DFT results

Formula & Case & Theory & Remark & Eth (thermochemical, 0 K) [eV] \\
\hline
the gas-phase dissociative ionization e⁻ + NbH → Nb⁺ + H + 2 e⁻ & - & r²SCAN-D4//ωB97X-D3(BJ) & not checked against measurements; an atom's spin-orbit lowering may be too small & 9.67 \\
electron-attachment-induced cleavage of vapor-phase PHBr2 into neutral PHBr and the atomic bromine anion & - & r²SCAN-D4//ωB97X-D3(BJ) & not checked against measurements & -0.66 \\
reaction YBr2(g) + e⁻ → YBr⁺(g) + Br⁻(g) + e⁻ & - & PBE0-D3(BJ)//ωB97X-D3(BJ) & not checked against measurements & 7.56 \\
electron-impact ion-pair formation from gas-phase C2H3 yielding CH2⁺ and CH⁻ & parent molecule: vinyl radical & CCSD(T)//ωB97X-D3(BJ) & not checked against measurements & 16.13 \\
gas-phase dissociative ionization e⁻ + iPrNH2 → NHiPr⁺ (rearranged) + H + 2 e⁻ & parent molecule: isopropylamine & PBE0-D3(BJ)//ωB97X-D3(BJ) & - & 8.93 \\
gas-phase DI channel e⁻ + OsOF3 → 2e⁻ + OsOF2⁺ + F & - & B2GP-PLYP-D3(BJ)//ωB97X-D3(BJ) & not checked against measurements & 13.41 \\
the gas-phase dissociative electron attachment e⁻ + ZnH(NEtMe) → ZnH + NEtMe⁻ & - & CCSD(T)//ωB97X-D3(BJ) & not checked against measurements & 2.64 \\
gas-phase dissociative electron attachment e⁻ + Si(OH)(OtBu)3 → Si(OH)(OtBu)2⁻ + OtBu & - & PBE0-D3(BJ)//ωB97X-D3(BJ) & not checked against measurements & 3.96 \\
the gas-phase dissociative electron attachment e⁻ + TaHCl4 → TaCl4⁻ + H & - & PBE0-D3(BJ)//ωB97X-D3(BJ) & not checked against measurements; a ground state's spin is unsure & 0.60 \\
Br⁺ + Os + 2e⁻ channel in the electron ionization of gas-phase OsBr & - & CCSD(T)//ωB97X-D3(BJ) & not checked against measurements; includes a large, rough spin-orbit shift & 14.51 \\
the gas-phase dissociative electron attachment e⁻ + ZnF(OH) → ZnF + OH⁻ & - & B2GP-PLYP-D3(BJ)//ωB97X-D3(BJ) & not checked against measurements & 2.36 \\
the gas-phase dissociative electron attachment e⁻ + SiFBrI2 → SiFBrI⁻ + I & - & PBE0-D3(BJ)//ωB97X-D3(BJ) & not checked against measurements & 0.08 \\
gas-phase ion-pair formation e⁻ + SiF(OEt) → SiF⁻ + OEt⁺ (rearranged) + e⁻ & - & r²SCAN-D4//ωB97X-D3(BJ) & not checked against measurements & 10.13 \\
gas-phase DEA pathway from GaF(NH2) to the fragment anion NH2⁻ and its neutral counterpart GaF & - & ωB97M-V//ωB97X-D3(BJ) & not checked against measurements & 0.45 \\
gas-phase EI fragmentation pathway SiF2(OH) + e⁻ → [SiF2]⁺ + OH + 2e⁻ & - & ωB97M-V//ωB97X-D3(BJ) & not checked against measurements & 13.98 \\
reaction SiFBrI(g) + e⁻ → SiBrI⁺(g) + F⁻(g) + e⁻ & - & ωB97M-V//ωB97X-D3(BJ) & not checked against measurements & 10.22 \\